DFT results

compound & space group & functional & Drude plasma energy ħΩ_p [eV] & rms Fermi velocity ⟨v_F²⟩^(1/2) [×10⁵ m/s] & λ × ρ0 [×10⁻¹⁶ Ω m²] & ωp,min [eV] & ωp,max [eV] & best-axis ρλ [×10⁻¹⁶ Ω m²] \\
\hline
Ta5Tc4Os & P4/mmm & r2SCAN meta-GGA & 4.47 & 6.83 & 17.5 & 3.71 & 4.81 & 15.0 \\
SrCaPd2Al4 & Amm2 & r2SCAN meta-GGA & 4.56 & 6.31 & 16.0 & 3.80 & 4.98 & 14.1 \\